Simulation summary

Formula & Symmetry & Case & Functional & Remark & Result \\
\hline
the gas-phase dissociation nOctSH → CH2CH2CH2CH2CH2CH2SH + C2H5 & - & parent molecule: 1-octanethiol & r2SCAN-D4//ωB97X-D3(BJ) & not checked against measurements & bond dissociation energy at 0 K 3.32 eV \\
clean (100) surface of copper & - & reaction HfCl4 → HfCl3* + Cl* at a full inhibitor layer of (dimethylamino)trimethylsilane (bound by SiMe3(NMe2) → SiC5H14N* + ½ H2; 2.0 per nm²), A = 1.01 nm² per cell & r2SCAN+rVV10 & not checked against measurements; the inhibitors move aside, over an unknown barrier; the top may be a constrained point on the way into the layer & TS energy relative to separated reactants -0.10 eV; transition-state energy difference between the inhibited and uninhibited surfaces (inhibited − uninhibited, each at its best site) 1.26 eV \\
one copper atom on free-standing monolayer 1H-WSe₂ with oxygen in place of one selenium of the upper face & - & - & r2SCAN+rVV10 & this method missed its lab check & E_bind at the most favourable binding site, free-atom reference, positive when bound 1.32 eV; E_TS (through-sheet penetration, free atom = 0) 1.15 eV; energy relative to bulk Cu at its deepest site 2.82 eV; formation energy of the pass-through transition state, referenced to bulk Cu 5.28 eV; energy at the most stable site relative to an adatom on the pristine sheet 0.00 eV; saddle-point energy for permeation through the sheet, relative to an adatom on the pristine sheet 2.47 eV \\
monoclinic HZO & Pc, monoclinic & Cu incorporated on the Hf sublattice (Cu_Hf), polar orthorhombic phase, Hf and Zr in alternate (001) planes, charge -1, spin 1, about C1 symmetry, nucleus: O with 1 Cu at 2.09 Å, 1 Hf at 2.13 Å and 2 Zr at 2.13 to 2.25 Å, 2.09 Å from the atom with the most spin & r2SCAN on HSE06 geometries & - & e²qQ/h for ¹⁷O -2.27 MHz; Voronoi spin population of the atom 0.144 electrons \\
an adlayer of acac on Si-terminated CoSi2(111) & - & 1.12 nm² cell, acac: acetylacetonate & RPBE//rev-vdW-DF2 & not checked against measurements; the surface itself rearranges & integral formation energy per adsorbate at 3.6 nm⁻² coverage, vs. CH₄(g), H₂O(g) and H₂(g) 6.93 eV \\
monoclinic ZrO2 & P21/c & interstitial O, charge -2, atom: O with 3 Zr at 2.09 to 2.20 Å and 5 O at 2.36 to 2.62 Å, part of the defect & PBEsol ΔSCF on r2SCAN geometries & such values missed their lab check & O 1s core-level binding energy shift relative to the average over O sites in the perfect crystal -1.26 eV \\
HfI4 adsorbed on TiN(111), with a full layer of O in the places of the next N & - & coverage 1.08 per nm², intact & r2SCAN+rVV10 & not checked against measurements; an idealized termination; at best metastable, as a reacted form is lower in r2SCAN+rVV10; a bond of the surface opens & energy of adsorption, negative when adsorption is favorable -0.66 eV \\
fully passivated Ge(100)-2×1 with one OH on each dimer atom along one side of the row and one H on each along the other & - & band of the rock of CH3 bonded to Si (mixed with the antisymmetric Si-C stretch of CH3 bonded to Si; the 3rd highest in wavenumber of 3 such; 3 modes per cell) at the reacting site after the step O-H* + SiMe3(NMe2) → O-SiMe3* + HNMe2, in-plane cell area of 1.3 nm² & r2SCAN+rVV10 & not checked against measurements; this method's intensities are noisy on Si and Ge, and weak ones by twofold or more; the product may have lower forms & IR band intensity per simulation cell (electric field along the surface normal) 0.4 km/mol \\
AlH(CH₃)₂Cl* → Al(CH₃)₂Cl* + H* on the Al-terminated Al₃Ta(110) surface & - & - & rev-vdW-DF2 & this method puts whole depositions too far uphill & ΔE_r (each adsorbed species calculated separately) 0.06 eV \\
H₂O_ads + O_ads → 2 OH_ads on the (110) surface of tungsten & - & - & harmonic transition-state theory on rev-vdW-DF2 & this method missed its lab check on barriers; a lower minimum lies just before the saddle & log10 of the forward reaction rate per site in s⁻¹ at unit coverages and 200 °C 9.1; log10 of the forward reaction rate per site in s⁻¹ at unit coverages and 300 °C 9.6; log10 of the forward reaction rate per site in s⁻¹ at unit coverages and 400 °C 9.9 \\
A-type lanthanum oxide & - & Ag interstitial defect (Agᵢ), in the lowest-energy configuration along its migration path & hybrid DFT (HSE06) & not checked against measurements & lowest eigenvalue of the elastic dipole tensor in charge state +1, with the Fermi level at the VBM (positive for lattice expansion) 8.9 eV; elastic dipole tensor, middle principal component, q = +1, E_F at VBM, positive if the defect expands the lattice 8.9 eV; maximum principal elastic dipole, charge +1, E_F − E_VBM = 0 (positive for expansion) 9.5 eV \\
hexagonal molybdenum phosphide & P6̄m2, hexagonal & vacancy-mediated Co diffusion, P-site substitutional–vacancy pair, vacancy also on the P site & RPBE on r2SCAN geometries & not checked against measurements; an upper bound; activation energies built on it missed their lab check & migration barrier within the (001) plane 1.69 eV; upper bound on the migration barrier for three-dimensional diffusion 2.86 eV; energy of the highest solute–vacancy exchange transition state above the lowest-energy solute–vacancy pair 0.58 eV \\